{"formula": "TaMoTc2", "sg": "#225", "xc": "LDA", "depth of absorption at 30.4 nm by TDDFT [nm]": 6.1, "depth of absorption at 58.4 nm by TDDFT [nm]": 5.6, "reflectance at 30.4 nm by TDDFT [%]": 3.66, "reflectance at 58.4 nm by TDDFT [%]": 35.6}
{"formula": "ZrBeB4", "sg": "#65", "xc": "LDA", "depth of absorption at 30.4 nm by TDDFT [nm]": 12.2, "depth of absorption at 58.4 nm by TDDFT [nm]": 10.1, "reflectance at 30.4 nm by TDDFT [%]": 3.02, "reflectance at 58.4 nm by TDDFT [%]": 29.2}
{"formula": "LiMgSCl", "sg": "#129", "xc": "LDA", "depth of absorption at 30.4 nm by TDDFT [nm]": 547.8, "depth of absorption at 58.4 nm by TDDFT [nm]": 16.1, "reflectance at 30.4 nm by TDDFT [%]": 0.18, "reflectance at 58.4 nm by TDDFT [%]": 7.8, "depth of absorption at 30.4 nm over that at 58.4 nm": 34.0}
{"formula": "LiGaCl4", "sg": "I-4", "xc": "LDA", "depth of absorption at 30.4 nm by TDDFT [nm]": 208.1, "depth of absorption at 58.4 nm by TDDFT [nm]": 13.5, "reflectance at 30.4 nm by TDDFT [%]": 0.21, "reflectance at 58.4 nm by TDDFT [%]": 6.0, "depth of absorption at 30.4 nm over that at 58.4 nm": 15.4}
{"formula": "LiPCl6", "sg": "#148", "xc": "LDA", "depth of absorption at 30.4 nm by TDDFT [nm]": 341.6, "depth of absorption at 58.4 nm by TDDFT [nm]": 10.4, "reflectance at 30.4 nm by TDDFT [%]": 0.39, "reflectance at 58.4 nm by TDDFT [%]": 10.9, "depth of absorption at 30.4 nm over that at 58.4 nm": 33.0}
{"formula": "Tc2Rh", "sg": "#63", "xc": "LDA", "depth of absorption at 30.4 nm by TDDFT [nm]": 11.9, "depth of absorption at 58.4 nm by TDDFT [nm]": 4.2, "reflectance at 30.4 nm by TDDFT [%]": 1.01, "reflectance at 58.4 nm by TDDFT [%]": 33.9}
{"formula": "Rb2ThCl6", "sg": "#164", "xc": "LDA", "depth of absorption at 30.4 nm by TDDFT [nm]": 66.3, "depth of absorption at 58.4 nm by TDDFT [nm]": 9.9, "reflectance at 30.4 nm by TDDFT [%]": 0.55, "reflectance at 58.4 nm by TDDFT [%]": 7.5, "depth of absorption at 30.4 nm over that at 58.4 nm": 6.7}
{"formula": "InS", "sg": "#58", "xc": "LDA", "depth of absorption at 30.4 nm by TDDFT [nm]": 33.8, "depth of absorption at 58.4 nm by TDDFT [nm]": 20.5, "reflectance at 30.4 nm by TDDFT [%]": 0.16, "reflectance at 58.4 nm by TDDFT [%]": 3.3, "depth of absorption at 30.4 nm over that at 58.4 nm": 1.6}
{"formula": "hexagonal BaVSe3", "sg": "P63/mmc", "xc": "r2SCAN", "depth of absorption at 30.4 nm by TDDFT [nm]": 84.5, "depth of absorption at 58.4 nm by TDDFT [nm]": 8.3, "reflectance at 30.4 nm by TDDFT [%]": 0.27, "reflectance at 58.4 nm by TDDFT [%]": 17.5, "depth of absorption at 30.4 nm over that at 58.4 nm": 10.2}
{"formula": "alpha-TiPt", "xc": "LDA", "depth of absorption at 30.4 nm by TDDFT [nm]": 6.2, "depth of absorption at 58.4 nm by TDDFT [nm]": 6.4, "reflectance at 30.4 nm by TDDFT [%]": 4.43, "reflectance at 58.4 nm by TDDFT [%]": 17.1}
{"formula": "Li2CrI6", "sg": "#12", "xc": "LDA", "depth of absorption at 30.4 nm by TDDFT [nm]": 291.5, "depth of absorption at 58.4 nm by TDDFT [nm]": 27.1, "reflectance at 30.4 nm by TDDFT [%]": 0.04, "reflectance at 58.4 nm by TDDFT [%]": 4.1, "depth of absorption at 30.4 nm over that at 58.4 nm": 10.8}
{"formula": "Li2PbSiS4", "sg": "#121", "xc": "LDA", "depth of absorption at 30.4 nm by TDDFT [nm]": 58.5, "depth of absorption at 58.4 nm by TDDFT [nm]": 18.3, "reflectance at 30.4 nm by TDDFT [%]": 0.15, "reflectance at 58.4 nm by TDDFT [%]": 7.0, "depth of absorption at 30.4 nm over that at 58.4 nm": 3.2}
{"formula": "HfIr6Ga", "sg": "#225", "xc": "LDA", "depth of absorption at 30.4 nm by TDDFT [nm]": 11.0, "depth of absorption at 58.4 nm by TDDFT [nm]": 4.6, "reflectance at 30.4 nm by TDDFT [%]": 2.44, "reflectance at 58.4 nm by TDDFT [%]": 27.8}
{"formula": "MoRhSi", "sg": "#62", "xc": "LDA", "depth of absorption at 30.4 nm by TDDFT [nm]": 9.3, "depth of absorption at 58.4 nm by TDDFT [nm]": 7.2, "reflectance at 30.4 nm by TDDFT [%]": 1.88, "reflectance at 58.4 nm by TDDFT [%]": 27.4}
{"formula": "L21 Ru2NbAl", "xc": "r2SCAN", "depth of absorption at 30.4 nm by TDDFT [nm]": 12.9, "depth of absorption at 58.4 nm by TDDFT [nm]": 7.0, "reflectance at 30.4 nm by TDDFT [%]": 1.94, "reflectance at 58.4 nm by TDDFT [%]": 23.4}
{"formula": "Mo2AlSi3", "sg": "#5", "xc": "LDA", "depth of absorption at 30.4 nm by TDDFT [nm]": 16.8, "depth of absorption at 58.4 nm by TDDFT [nm]": 20.6, "reflectance at 30.4 nm by TDDFT [%]": 0.66, "reflectance at 58.4 nm by TDDFT [%]": 29.2}
{"formula": "Li2S", "sg": "#136", "xc": "LDA", "depth of absorption at 30.4 nm by TDDFT [nm]": 824.4, "depth of absorption at 58.4 nm by TDDFT [nm]": 31.8, "reflectance at 30.4 nm by TDDFT [%]": 0.06, "reflectance at 58.4 nm by TDDFT [%]": 3.5, "depth of absorption at 30.4 nm over that at 58.4 nm": 25.9}
{"formula": "KPCl6", "sg": "#148", "xc": "LDA", "depth of absorption at 30.4 nm by TDDFT [nm]": 126.4, "depth of absorption at 58.4 nm by TDDFT [nm]": 9.7, "reflectance at 30.4 nm by TDDFT [%]": 0.53, "reflectance at 58.4 nm by TDDFT [%]": 9.1, "depth of absorption at 30.4 nm over that at 58.4 nm": 13.1}
{"formula": "Li2MgSiS4", "sg": "#121", "xc": "r2SCAN", "depth of absorption at 30.4 nm by TDDFT [nm]": 450.0, "depth of absorption at 58.4 nm by TDDFT [nm]": 24.6, "reflectance at 30.4 nm by TDDFT [%]": 0.14, "reflectance at 58.4 nm by TDDFT [%]": 6.4, "depth of absorption at 30.4 nm over that at 58.4 nm": 18.3}
{"formula": "B2 IrAl", "xc": "r2SCAN", "depth of absorption at 30.4 nm by TDDFT [nm]": 18.9, "depth of absorption at 58.4 nm by TDDFT [nm]": 7.2, "reflectance at 30.4 nm by TDDFT [%]": 1.62, "reflectance at 58.4 nm by TDDFT [%]": 21.6}
{"formula": "EuCuCl4", "sg": "#70", "xc": "LDA", "depth of absorption at 30.4 nm by TDDFT [nm]": 42.2, "depth of absorption at 58.4 nm by TDDFT [nm]": 13.5, "reflectance at 30.4 nm by TDDFT [%]": 0.49, "reflectance at 58.4 nm by TDDFT [%]": 5.4, "depth of absorption at 30.4 nm over that at 58.4 nm": 3.1}
{"formula": "Os2BeAl", "sg": "Fm-3m", "xc": "LDA", "depth of absorption at 30.4 nm by TDDFT [nm]": 26.7, "depth of absorption at 58.4 nm by TDDFT [nm]": 7.8, "reflectance at 30.4 nm by TDDFT [%]": 0.99, "reflectance at 58.4 nm by TDDFT [%]": 28.7}
{"formula": "Re2Os4AlB5", "sg": "#187", "xc": "r2SCAN", "depth of absorption at 30.4 nm by TDDFT [nm]": 27.6, "depth of absorption at 58.4 nm by TDDFT [nm]": 5.2, "reflectance at 30.4 nm by TDDFT [%]": 1.06, "reflectance at 58.4 nm by TDDFT [%]": 34.0}
{"formula": "AlIrO4", "sg": "#65", "xc": "r2SCAN", "depth of absorption at 30.4 nm by TDDFT [nm]": 13.7, "depth of absorption at 58.4 nm by TDDFT [nm]": 5.7, "reflectance at 30.4 nm by TDDFT [%]": 1.78, "reflectance at 58.4 nm by TDDFT [%]": 16.2}
{"formula": "ThB2C", "sg": "R-3m", "xc": "LDA", "depth of absorption at 30.4 nm by TDDFT [nm]": 26.3, "depth of absorption at 58.4 nm by TDDFT [nm]": 9.1, "reflectance at 30.4 nm by TDDFT [%]": 1.72, "reflectance at 58.4 nm by TDDFT [%]": 9.6}
{"formula": "CsAlH4", "sg": "I41/amd", "xc": "LDA", "depth of absorption at 30.4 nm by TDDFT [nm]": 153.1, "depth of absorption at 58.4 nm by TDDFT [nm]": 21.4, "reflectance at 30.4 nm by TDDFT [%]": 0.18, "reflectance at 58.4 nm by TDDFT [%]": 3.6, "depth of absorption at 30.4 nm over that at 58.4 nm": 7.2}
{"formula": "RbBCl4", "sg": "#88", "xc": "LDA", "depth of absorption at 30.4 nm by TDDFT [nm]": 105.0, "depth of absorption at 58.4 nm by TDDFT [nm]": 9.9, "reflectance at 30.4 nm by TDDFT [%]": 0.43, "reflectance at 58.4 nm by TDDFT [%]": 9.5, "depth of absorption at 30.4 nm over that at 58.4 nm": 10.6}
{"formula": "LiAlSe2", "sg": "#122", "xc": "r2SCAN", "depth of absorption at 30.4 nm by TDDFT [nm]": 354.6, "depth of absorption at 58.4 nm by TDDFT [nm]": 32.4, "reflectance at 30.4 nm by TDDFT [%]": 0.13, "reflectance at 58.4 nm by TDDFT [%]": 3.8, "depth of absorption at 30.4 nm over that at 58.4 nm": 10.9}
{"formula": "CdHSCl", "sg": "#31", "xc": "LDA", "depth of absorption at 30.4 nm by TDDFT [nm]": 34.9, "depth of absorption at 58.4 nm by TDDFT [nm]": 15.2, "reflectance at 30.4 nm by TDDFT [%]": 0.31, "reflectance at 58.4 nm by TDDFT [%]": 5.4, "depth of absorption at 30.4 nm over that at 58.4 nm": 2.3}
{"formula": "B2 CoBe", "xc": "LDA", "depth of absorption at 30.4 nm by TDDFT [nm]": 21.6, "depth of absorption at 58.4 nm by TDDFT [nm]": 6.7, "reflectance at 30.4 nm by TDDFT [%]": 0.78, "reflectance at 58.4 nm by TDDFT [%]": 19.0}
{"formula": "HBr phase III", "sg": "#36", "xc": "LDA", "depth of absorption at 30.4 nm by TDDFT [nm]": 142.2, "depth of absorption at 58.4 nm by TDDFT [nm]": 15.5, "reflectance at 30.4 nm by TDDFT [%]": 0.23, "reflectance at 58.4 nm by TDDFT [%]": 5.0, "depth of absorption at 30.4 nm over that at 58.4 nm": 9.1}
{"formula": "LiBCl4", "sg": "#82", "xc": "LDA", "depth of absorption at 30.4 nm by TDDFT [nm]": 293.3, "depth of absorption at 58.4 nm by TDDFT [nm]": 11.4, "reflectance at 30.4 nm by TDDFT [%]": 0.30, "reflectance at 58.4 nm by TDDFT [%]": 8.6, "depth of absorption at 30.4 nm over that at 58.4 nm": 25.6}